[HSE] V_O carrying 2 extra H atoms near the amorphous SiO2/orthorhombic Hf0.5Zr0.5O2(100) interface, 1.8 Å beyond interface 1, inside orthorhombic Hf0.5Zr0.5O2 (remark: one site in one model; this method missed its lab check): isotropic 1H hyperfine splitting constant of the atom bearing the most spin density, in the +1 charge state = 617.9 MHz